Calculated properties

compound  case  method  remark  result
slab model of the tetragonal ZrO<sub>2</sub> (001) surface (P42/nmc, free-standing, 6 cation layers)  Miller indices referred to a 3.6 × 3.6 × 5.2 Å cell, 2 NH<sub>3</sub> adsorbed per 26 Å² surface cell on each side  r²SCAN+rVV10  not checked against measurements; it may have no barrier to the lower form; only metastable  average bond distance in metal layer 1 counting inward from the surface (mean of top and bottom) 2.088 Å; average bond distance in metal layer 2 counting inward from the surface (mean of top and bottom) 2.105 Å; average bond distance in metal layer 3 counting inward from the surface (mean of top and bottom) 2.132 Å
free-standing (001) slab of monoclinic (P21/c) Hf<sub>0.5</sub>Zr<sub>0.5</sub>O<sub>2</sub> with 4 cation layers  alternating planes of hafnium and zirconium, lateral lattice allowed to relax, areas as originally cut, pristine surfaces  r²SCAN+rVV10  not checked against measurements; the film left that phase as it relaxed, and what it became depends on the search  average bond distance in metal layer 1 counting inward from the surface (mean of top and bottom) 2.066 Å; average bond distance in metal layer 2 counting inward from the surface (mean of top and bottom) 2.109 Å
free-standing (111) slab of polar orthorhombic (Pca21) HfO<sub>2</sub> with 8 cation layers  without surface passivation, polar axis along [001]  r²SCAN+rVV10  not checked against measurements  layer-averaged bond length for cation layer 1 (layer 1 at the positive polar face) 2.104 Å; layer-averaged bond length for cation layer 2 (layer 1 at the positive polar face) 2.122 Å; layer-averaged bond length for cation layer 3 (layer 1 at the positive polar face) 2.123 Å; layer-averaged bond length for cation layer 4 (layer 1 at the positive polar face) 2.123 Å; layer-averaged bond length for cation layer 5 (layer 1 at the positive polar face) 2.123 Å; layer-averaged bond length for cation layer 6 (layer 1 at the positive polar face) 2.122 Å
(001) slab in vacuum with 6 cation layers cleaved from bulk θ-Al<sub>2</sub>O<sub>3</sub> (space group C2/m)  Miller indices referred to a 11.8 × 2.9 × 5.6 Å cell, under -2% biaxial strain, clean surfaces  r²SCAN+rVV10  not checked against measurements  average bond distance in metal layer 1 counting inward from the surface (mean of top and bottom) 1.913 Å; average bond distance in metal layer 2 counting inward from the surface (mean of top and bottom) 1.835 Å; average bond distance in metal layer 3 counting inward from the surface (mean of top and bottom) 1.838 Å
unsupported (101) thin film of I41/amd anatase TiO<sub>2</sub> with a thickness of 4 metal-atom layers  2 added O per 39 Å² on each face, bound as peroxide, 2×1 supercell  r²SCAN+rVV10  not checked against measurements  average bond distance in metal layer 1 counting inward from the surface (mean of top and bottom) 1.966 Å; average bond distance in metal layer 2 counting inward from the surface (mean of top and bottom) 1.943 Å